First-principles data

Q: What does DFT-r2SCAN give for Ir$_3$Se$_8$ in No. 148?
A: The light transmittance τ$_v$ of a layer of thickness 200 nm under daylight illumination is 0.00 %, the quasi-static Q$_{LSPR}$ (−ε$_1$/ε$_2$) at 555 nm is 0.00, the reflectance at 555 nm is 46 % and the reflectivity difference ΔR between polarisations at λ = 555 nm is 8 points.

Task: estimate the DFT-r2SCAN result for Sr$_3$Zn$_2$As$_4$ in No. 12.
Answer: light transmittance τ$_v$ of a layer of thickness 200 nm under daylight illumination 4 %, quasi-static Q$_{LSPR}$ (−ε$_1$/ε$_2$) at 555 nm 0.00, reflectance at 555 nm 36 % and reflectivity difference ΔR between polarisations at λ = 555 nm 4 points

Task: estimate the r2SCAN+rVV10 result for Y2PdSb2 in P63mc.
Answer: light transmittance τ$_v$ of a layer of thickness 200 nm under daylight illumination 0.00 %, quasi-static Q$_{LSPR}$ (−ε$_1$/ε$_2$) at 555 nm 0.00, reflectance at 555 nm 44 % and reflectivity difference ΔR between polarisations at λ = 555 nm 3 points

Task: estimate the DFT-r2SCAN result for InSnSb in No. 156.
Answer: light transmittance τ$_v$ of a layer of thickness 200 nm under daylight illumination 0.00 %, quasi-static Q$_{LSPR}$ (−ε$_1$/ε$_2$) at 555 nm 0.00, reflectance at 555 nm 41 % and reflectivity difference ΔR between polarisations at λ = 555 nm 1 points

Q: What does DFT-r2SCAN give for Ho$_2$MnSi$_2$ in No. 12?
A: The light transmittance τ$_v$ of a layer of thickness 200 nm under daylight illumination is 0.00 %, the quasi-static Q$_{LSPR}$ (−ε$_1$/ε$_2$) at 555 nm is 0.00, the reflectance at 555 nm is 47 % and the reflectivity difference ΔR between polarisations at λ = 555 nm is 8 points.